DFT results

When GdBiS3 (Pnma) is calculated with r2SCAN+rVV10, without spin-orbit coupling, averaged at 300 K, over all directions, the avg. mh* is 0.80 m0.
We ran r2SCAN+rVV10, without spin-orbit coupling, averaged at 300 K, over all directions on CuAlTeSe (Cc) and found that its avg. mh* is 0.56 m0.
We ran r2SCAN, without spin-orbit coupling, averaged at 300 K, over all directions on Cs2BaNb2O7 (Fmm2) and found that its avg. mh* is 3.43 m0.
When TbFeO3 (Pnma) is calculated with r2SCAN+U+rVV10, without spin-orbit coupling, averaged at 300 K, over all directions, the avg. mh* is 2.47 m0.
When zinc-blende MgS is calculated with r2SCAN+rVV10, averaged at 300 K, the avg. mh* is 1.55 m0.
When In2(CN2)3 (R-3c) is calculated with r2SCAN, averaged at 300 K, over all directions, the avg. mh* is 2.85 m0.
We ran r2SCAN+rVV10, averaged at 300 K on Ca2PbO4 (Pbam) and found that its avg. mh* is 2.20 m0.
We ran r2SCAN, averaged at 300 K, over all directions on Au2SiO3 (P212121) and found that its avg. mh* is 1.38 m0.
We ran r2SCAN, averaged at 300 K, over all directions on CdZn2O3 (Cmc21) and found that its avg. mh* is 1.77 m0.
When CdAs2O6 (P-31m) is calculated with r2SCAN+rVV10, averaged at 300 K, the avg. mh* is 1.68 m0.
We ran r2SCAN+rVV10, without spin-orbit coupling, averaged at 300 K, over all directions on Ge4Se9 (Pca21) and found that its avg. mh* is 1.66 m0.
We ran r2SCAN+rVV10, averaged at 300 K on GaSiO3 (P-31m) and found that its avg. mh* is 0.66 m0.
When perovskite GdCrO3 is calculated with r2SCAN+U+rVV10, without spin-orbit coupling, averaged at 300 K, over all directions, the avg. mh* is 3.98 m0.
When double perovskite Ba2YBiO6 is calculated with r2SCAN+rVV10, without spin-orbit coupling, averaged at 300 K, over all directions, the avg. mh* is 2.17 m0.
We ran r2SCAN, averaged at 300 K, over all directions on NaCu2NbS4 (Ama2) and found that its avg. mh* is 1.96 m0.
When CaInO2Cl (C2/m) is calculated with r2SCAN+rVV10, averaged at 300 K, the avg. mh* is 5.71 m0.
When Ag5SiO4 (Pnnm) is calculated with r2SCAN, without spin-orbit coupling, averaged at 300 K, over all directions, the avg. mh* is 1.87 m0.
We ran r2SCAN+U, without spin-orbit coupling, averaged at 300 K, over all directions on Sc2MoO6 (P42/mnm) and found that its avg. mh* is 2.15 m0.
We ran r2SCAN+rVV10, averaged at 300 K on Nb2MoO6 (P42/mnm) and found that its avg. mh* is 1.25 m0.
When CaYAlO4 (I4mm) is calculated with r2SCAN+rVV10, averaged at 300 K, the avg. mh* is 1.20 m0.
When YZnAsO (P4/nmm) is calculated with r2SCAN+rVV10, averaged at 300 K, the avg. mh* is 0.40 m0.
When LiAlGeSe4 (I-4) is calculated with r2SCAN+rVV10, without spin-orbit coupling, averaged at 300 K, over all directions, the avg. mh* is 1.39 m0.
We ran r2SCAN+rVV10, averaged at 300 K on Ca2GeO4 (Pbam) and found that its avg. mh* is 2.27 m0.
We ran r2SCAN+U+rVV10, without spin-orbit coupling, averaged at 300 K, over all directions on BiGaO3 (Pnma) and found that its avg. mh* is 1.39 m0.
We ran r2SCAN+rVV10, averaged at 300 K on C2N2 (Pa-3) and found that its avg. mh* is 5.26 m0.
When AgCu2AsS4 (Pmn21) is calculated with r2SCAN, averaged at 300 K, over all directions, the avg. mh* is 1.12 m0.
When RbCuHfS3 (Cmcm) is calculated with r2SCAN, averaged at 300 K, over all directions, the avg. mh* is 0.71 m0.
We ran r2SCAN, averaged at 300 K, over all directions on α-Ga4GeO8 (C2/m) and found that its avg. mh* is 5.31 m0.
We ran r2SCAN, averaged at 300 K, over all directions on CsPrS2 (R-3m) and found that its avg. mh* is 1.11 m0.
We ran r2SCAN+rVV10, without spin-orbit coupling, averaged at 300 K, over all directions on Ge3N4 (P31c) and found that its avg. mh* is 1.47 m0.
When Bi6WO12 (R-3) is calculated with r2SCAN+rVV10, without spin-orbit coupling, averaged at 300 K, over all directions, the avg. mh* is 1.14 m0.
We ran a calculation of effective masses (r2SCAN on HSE06's structure, without spin-orbit coupling) on Ho3ScO6 (R-3) and found that its avg. mh* is 5.65 m0, its mh* along the lightest direction is 4.50 m0, its highest hole effective mass in any crystal direction is 11.6 m0, its valence-band DOS effective mass is 11.22 m0, its vertical energy spacing from the valence band edge to the next band below is 0.00 eV and its smallest separation ΔE_min to the next band for near-edge hole states is 0.00 eV.